Computed values

DFT-LDA gives Ni substituting for Ti in cubic SrTiO3 (Pm-3m) (1 in 8) a lattice constant a of 3.840 Å, a mean distance from the doped site to its 6 nearest neighbours of 1.874 Å and a change in volume per atom of -1.655 %.
PBE+D3(BJ) gives MoTaS3Se (P3m1) a lattice constant a of 3.259 Å and a lattice constant c of 12.13 Å.
HSE06 hybrid DFT predicts that a NbTaSc2O8(0 1 0) slab (Cmmm) (10.4 Å film) has an electron affinity of 4.67 eV.
DFT (PBE) gives Cu_Fe in cubic Laves phase Fe2Lu (25% Cu) a lattice constant a of 7.206 Å, a mean distance from the doped site to its 6 nearest neighbours of 2.583 Å and a change in volume per atom of 2.396 %.
DFT (PBEsol) predicts that As_Si (next to 6 Ni and 4 Si) in Ni4GeSi3 (Pmm2) (16.7% As) has a density of states within about 0.4 eV of the Fermi level of 0.373 states/eV per atom.
PBE+D3(BJ) gives a nanosheet of SnCuO2 (P4mm) (2 layers) a mean distance to the nearest neighbour of 2.025 Å, a height between the outermost atoms of 5.881 Å and a mean spacing of the layers of 4.328 Å.
DFT (PBEsol) gives a monoclinic AlGaO3(1 0 0) slab (C2/m) (5.8 Å film) an electron affinity of 3.76 eV.
HSE03 predicts that Si substituting for Al (site 3 of 5) in GaAl5N6 (P3m1) (5% Si) has a calculated widest gap near the Fermi level of 4.069 eV and a calculated gap between filled and empty levels of 0.000 eV.
DFT (PBEsol) gives Al_In[0] (site 1 of 2) in AlIn2Sc2N5 (R3m) (40-atom cell) a mean outward shift of the defect site's first shell of neighbours of -0.134 Å and a largest shift of a host atom of 0.140 Å.
GFN1-xTB (tight binding) predicts that a neutral W interstitial in WMoSe4 (Pmma) (24-atom cell) has a calculated gap between filled and empty levels of 0.000 eV.
In the lab, GaN (P63mc) shows an ionisation energy of 7.5 eV (p-type; sum of electron affinity and band gap). DFT (PBE) gives a GaN(10-10) slab (11.2 Å film) an ionization energy of 5.66 eV.
DFT (PBE) predicts that the (11-20) surface of WMoSb2 (P-6m2) (5.4 Å film) has a density of states within about 0.2 eV of the Fermi level of 0.621 states/eV per atom.
r2SCAN meta-GGA predicts that a Ga4YLi(11-20) slab (P-6m2) (8.7 Å film) (remark: doubtful: it includes the strain energy of another functional's geometry) has a surface energy of 1.27 J/m².
PBE+D3(BJ) predicts that a sheet of Bi3SbSeTe5 (Cm) (3 layers) has a cleavage energy of 0.43 J/m².
MACE-MPA-0 (machine-learned potential) predicts that Zn_i[0] in ZnBa2O3 (C2/c) (24-atom cell, from the pure elements) has a formation energy of 3.29 eV.
BLYP predicts that Cu3AgAs4S4 (Pm) has a density of states within about 0.4 eV of the Fermi level of 0.072 states/eV per atom.